{"compound": "hexagonal La2O3", "space_group": "P-3m1", "system": "P substituting for O (4-fold site), 16.7% P", "method": "PBE", "remark": "doubtful: the moment doesn't fit the electron count, so bands are partly filled on this k-mesh", "net spin magnetic moment per cell [Bohr magnetons]": 0.750, "largest local magnetic moment (spin contribution) [Bohr magnetons]": 0.471}
{"compound": "trigonal MgZnO2", "space_group": "P3m1, no. 156", "system": "neutral copper interstitial, 36-atom cell, from the pure elements", "method": "PBE+D3(BJ)", "remark": "doubtful: it includes the strain energy of another functional's geometry", "formation energy [eV]": 3.87}
{"compound": "KF", "system": "(001) surface slab, about 14 Å thick, with Ag for the outermost K", "method": "LDA", "ionization potential (IP) [eV]": 6.55}
{"compound": "orthorhombic HfTi3N4", "space_group": "Cmmm, no. 65", "method": "PBEsol", "near-Fermi-level density of states (DOS, window half-width ≈ 0.4 eV) [states/eV per atom]": 0.396}
{"compound": "monoclinic ScGa2Al3N6", "space_group": "Cm, no. 8", "system": "neutral nitrogen vacancy (site 2 of 6), 36-atom cell", "method": "PBEsol", "average displacement of first-nearest-neighbor atoms away from the defect site [angstrom]": -0.030, "maximum change in position of a host atom [angstrom]": 0.150}
{"compound": "Al2PAs", "space_group": "P3m1", "system": "(11-20) surface, 9.9 Å film", "method": "PBE", "E_vac − E_CBM [eV]": 3.89}
{"compound": "InGa3Te4", "space_group": "P3m1", "system": "Pb substituting for In, 1 in 4", "method": "rev-vdW-DF2", "near-Fermi-level density of states (DOS, window half-width ≈ 0.4 eV) [states/eV per atom]": 0.101}
{"compound": "WMoTe4", "space_group": "P-6m2", "system": "neutral Mo vacancy, under -1.5% of biaxial strain in the (0001) plane, 24-atom cell, from the pure elements", "method": "rev-vdW-DF2", "formation energy [eV]": 2.99}
{"compound": "trigonal Sc3In4GaBAl3N12", "space_group": "P3, no. 143", "system": "neutral indium vacancy (site 3 of 4), 24-atom cell", "method": "r2SCAN+rVV10", "net spin magnetic moment per cell [Bohr magnetons]": 3, "largest local magnetic moment (spin contribution) [Bohr magnetons]": 0.656}
{"compound": "monoclinic Mo2SSe3", "space_group": "C2/m, no. 12", "system": "freestanding sheet, 1 layer", "method": "LDA", "formation enthalpy [eV per atom]": -0.75}
{"compound": "CoWP", "space_group": "Pnma", "system": "(001) surface, 13.4 Å film", "method": "PBEsol", "remark": "doubtful: the average over energy may be far from the value at the Fermi level itself, and can even change the other way", "near-Fermi-level density of states (DOS, window half-width ≈ 0.2 eV) [states/eV per atom]": 0.675}
{"compound": "tetragonal PtCoAl", "space_group": "I4mm, no. 107", "method": "PBEsol", "V/N [Å³ per atom]": 12.7}